Calculated properties

silver magnesium fluoride (AgMg2F5) in Cmcm, #63 | r2SCAN | elastic constant (C44) 22.7 GPa | elastic constant (C55) 33.4 GPa | elastic constant (C66) 26.3 GPa
intermetallic La2MgAl7 in P-4m2, #115 | r2SCAN | bulk modulus 68 GPa
Ag2AsS3 in Imm2, #44 | r2SCAN | permittivity at 633 nm (ε1) 5.3 | permittivity at 633 nm (ε2) 2.5
barium nickel iridium phosphide (BaNiIrP2) in I-4m2, #119 | r2SCAN | permittivity at 633 nm (ε1) -0.96 | permittivity at 633 nm (ε2) 6.4
YbIrSb in Pnma | r2SCAN | density 12.8 g/cm³
TaI2Br3 in Pmmn | r2SCAN+rVV10 | calculated least direct gap 2.19 eV | calculated band gap with spin-orbit coupling 1.91 eV
MgFe(SeO4)2 in I-4m2 | r2SCAN+U | field gradient Vzz (Mg) -0.079 ×10²¹ V/m² | field gradient's asymmetry (Mg) 0.00 | quadrupole coupling size (Mg) 0.380 MHz | highest NQR line (Mg) 0.114 MHz | field gradient Vzz (Fe) 21.7 ×10²¹ V/m² | field gradient's asymmetry (Fe) 0.00
magnesium platinum indium silicide (Mg4Pt2InSi) in P-6m2, #187 | r2SCAN | colour CIELAB (L*) 77 | colour CIELAB (a*) 5 | colour CIELAB (b*) 7 | colour CIELAB (C*) 8
Ru2Ba5O9Br2 in P63/mmc, #194 | r2SCAN | elastic constant (C11) 103 GPa | elastic constant (C12) 35.2 GPa | elastic constant (C13) 26.2 GPa | elastic constant (C33) 84.6 GPa | elastic constant (C44) 13.4 GPa
KNa2LiBr4 in Cmcm | r2SCAN+rVV10 | energy above hull 17 meV/atom | cohesive energy 3.15 eV/atom | density 3.13 g/cm³
Sr2PdZn3 in Pmm2 | r2SCAN | absorption of a small sphere in water (400 to 700 nm) 30 μm²/μm³ | absorption of a small sphere in water (700 to 1350 nm) 8.6 μm²/μm³
C12H8CdI2N4O in P21, #4 | r2SCAN+rVV10 | field gradient Vzz (Cd) 4.96 ×10²¹ V/m² | field gradient's asymmetry (Cd) 0.26 | field gradient Vzz (O) 13.3 ×10²¹ V/m² | field gradient's asymmetry (O) 0.08 | quadrupole coupling size (O) 8.21 MHz | highest NQR line (O) 2.46 MHz